When the gas-phase reaction Hf(MeCp)2(CH3)2 + HOSiH2OSiH2OH → Hf(OSiH2OSiH2OH)(MeCp)2(CH3) + CH4 (path: direct proton transfer from the second OH; second reactant: a molecular model of a pair of neighbouring silanols; surface modeled: silica) is calculated with ωB97X-D3(BJ), the transition-state entropy at 298 K and 1 bar (relative to the separated reactants, singlet path, step 1 of 2) is -232.8 J/(mol K) and the zero-point contribution to the transition-state enthalpy (relative to the separated reactants, singlet path, step 1 of 2) is 6.0 kJ/mol.
We ran ωB97X-D3(BJ) on the gas-phase ligand exchange NiH(tmeda)Cl + AlH3 → NiH2(tmeda) + AlH2Cl (tmeda: tetramethylethylenediamine) (remark: a ground state's spin is unsure) and found that its transition-state entropy at 298 K and 1 bar (relative to the separated reactants, singlet path, step 2 of 2) is -176.7 J/(mol K) and its zero-point contribution to the transition-state enthalpy (relative to the separated reactants, singlet path, step 2 of 2) is 14.0 kJ/mol.
When the gas-phase ligand exchange RhCl3 + GeH4 → RhHCl2 + GeH3Cl is calculated with ωB97X-D3(BJ) (remark: a ground state's spin is unsure), the transition-state entropy at 298 K and 1 bar (relative to the separated reactants, singlet path, step 2 of 2) is -149.8 J/(mol K) and the zero-point contribution to the transition-state enthalpy (relative to the separated reactants, singlet path, step 2 of 2) is 7.9 kJ/mol.
When Ti(CH3)Br3 + Al(CH3)3 → Ti(CH3)2Br2 + Al(CH3)2Br (gas-phase ligand exchange) is calculated with ωB97X-D3(BJ), the transition-state entropy at 298 K and 1 bar (relative to the separated reactants, singlet path, step 2 of 2) is -188.1 J/(mol K) and the zero-point contribution to the transition-state enthalpy (relative to the separated reactants, singlet path, step 2 of 2) is 6.0 kJ/mol.
When the insertion reaction CuI + SiF2 → Cu(SiF2I) in the gas phase is calculated with ωB97X-D3(BJ), the transition-state entropy at 298 K and 1 bar (relative to the separated reactants, singlet path) is -158.3 J/(mol K) and the zero-point contribution to the transition-state enthalpy (relative to the separated reactants, singlet path) is 5.2 kJ/mol.
We ran ωB97X-D3(BJ) on the gas-phase reaction RhF6 + HCOOH → Rh(HCOO)F5 + HF and found that its transition-state entropy at 298 K and 1 bar (relative to the separated reactants, quartet path, step 3 of 3) is -110.4 J/(mol K) and its zero-point contribution to the transition-state enthalpy (relative to the separated reactants, quartet path, step 3 of 3) is -10.7 kJ/mol.
When the gas-phase ligand exchange TiCpCl3 + Al(CH3)3 → Ti(CH3)Cl3 + Al(CH3)2Cp is calculated with ωB97X-D3(BJ), the transition-state entropy at 298 K and 1 bar (relative to the separated reactants, singlet path, step 2 of 2) is -182.1 J/(mol K) and the zero-point contribution to the transition-state enthalpy (relative to the separated reactants, singlet path, step 2 of 2) is -1.6 kJ/mol.
When the gas-phase ligand exchange Rh(hfac)(CO)2 + AlH(CH3)2 → RhH(CO)2 + Al(hfac)(CH3)2 (hfac: hexafluoroacetylacetonate) is calculated with ωB97X-D3(BJ), the transition-state entropy at 298 K and 1 bar (relative to the separated reactants, singlet path, step 2 of 2) is -185.5 J/(mol K) and the zero-point contribution to the transition-state enthalpy (relative to the separated reactants, singlet path, step 2 of 2) is 7.3 kJ/mol.